Simulation summary

cubic ruthenium aluminide (space group Pm-3m), randomly distributed substitutional Ar on Ru sites, 6.1 defects per 100 lattice sites, i.e. 12% of the Ru sublattice by r2SCAN on PBEsol geometries (remark: many defects may have changed form on relaxing) → electronic density of states at the Fermi energy, N(E$_F$) 0.55 states/(eV atom)